Task: estimate the PET-OMat-S (machine-learned potential) result for Cu1 Pt1 (space group P4/mmm, No. 123) (remark: doubtful: the cell and its end members may not have kept one structure).
Answer: mixing enthalpy (reference states: Pt and Cu, both in space group Fm-3m) -129.3 meV atom⁻¹